Calculated properties

Crystal; Symmetry; System; Functional; Remark; Result
Si5Ge4Sn; R3m; under 2 GPa pressure; GGA-PBEsol; -; density of states within about 0.2 eV of the Fermi level 0.100 states/eV per atom
Pb3C2Ge; P3m1; -; r²SCAN; doubtful: the k-mesh, or the interpolation on it, may be too coarse; density of states within about 0.2 eV of the Fermi level 0.206 states/eV per atom
LiZn3B; P6/mmm; under 12 GPa pressure; GGA-PBEsol; doubtful; density of states within about 0.2 eV of the Fermi level 0.220 states/eV per atom
TaNbCo6; P4/mmm; +1.2% biaxial strain in the (100) plane; LDA; -; "density of states within about 0.2 eV of the Fermi level 1.024 states/eV per atom; energy relative to the unstrained cell 4.435 meV/atom; mean in-plane stress, positive in tension 4.867 GPa"
SnMoSe2Te2; P-6m2; -; LDA; -; density of states within about 0.2 eV of the Fermi level 0.315 states/eV per atom
TiSe2; -; atomically thin sheet; LDA; -; density of states within about 0.2 eV of the Fermi level 0.315 states/eV per atom
Pd2NiGe2Si; P-4m2; -2.4% (001) biaxial strain; GGA-PBEsol; -; "density of states within about 0.2 eV of the Fermi level 0.284 states/eV per atom; energy relative to the unstrained cell 13.29 meV/atom; mean in-plane stress, positive in tension -6.138 GPa"
beta-NbRu; -; -; GGA-PBE; -; "density of states within about 0.2 eV of the Fermi level 1.629 states/eV per atom; mean Fermi velocity 3.149 10⁵ m/s"